Computed values

Crystal; Symmetry; Functional; Remark; ΔE_mix vs. Fmm2 BN and Fmm2 BP [meV/atom]
B₂PN; Amm2; DFT (LDA); -; 398.6
B₄PN₃; Imm2; M06-SX; doubtful: it includes the strain energy of another functional's geometry; 325.3